DFT results

| Compound | System | Method | Remark | Minimum Ti–I bond length [Å] | Longest Ti–I bond [Å] | Ti–O bond length to the surface [Å] | Vertical distance above the highest heavy atom of the adsorbate-free surface [Å] |
|---|---|---|---|---|---|---|---|
| amorphous HfO2 with 6.7 OH groups/nm² | Ti atom (bonded to 4 I, and to 2 O of the surface) of intact adsorbed TiI4, coverage 0.84 per nm² | r2SCAN+rVV10 | one small patch, and a learned potential made the glass | 2.63 | 2.83 | 2.03 | 0.4 |